First-principles data

Crystal	Symmetry	System	Theory	Result
Ca2CdSb2	Pnma, No. 62	-	DFT (PBE)	formation energy per atom -0.81 eV atom⁻¹
CsK2CdI5	I4/mcm	-	r²SCAN+rVV10	atomic volume 41.8 A^3/atom
Ba2ZnBiN	P21/m	-	r²SCAN+rVV10	atomic volume 32.2 A^3/atom
K2NiPdF6	P4/mmm	transition: Néel	r²SCAN linear response, Monte Carlo	T_N (linear response) 539 K
RbPt4P	P3m1, No. 156	-	r2SCAN meta-GGA	formation energy per atom -0.15 eV atom⁻¹
Cs2AgBaCl6	Fm-3m, No. 225	-	HSE06 hybrid DFT	calculated VBM–CBM gap 0.89 eV
KCr2F5	P21/m, No. 11	-	r²SCAN+U+rVV10	atomic volume 14.5 A^3/atom
ordered LiCd0.5Zn0.5P	P3m1, No. 156	-	HSE06 hybrid DFT	calculated VBM–CBM gap 1.57 eV